Simulation summary

[r²SCAN] Li₃Pt₄Al (P6̄m2, hexagonal): E_form = -0.67 eV atom⁻¹